First-principles data

We ran DFT-r2SCAN on an N vacancy with added O near the interface of SiO2 on Si3N4 (0.7 Å into the amorphous Si3N4 from interface 1) (remark: one site in one model; the glass itself may hold the carrier; the same calculation in HSE06 missed its lab check) and found that its transition level above valence band of amorphous Si3N4 (+1/-1) is 2.60 eV.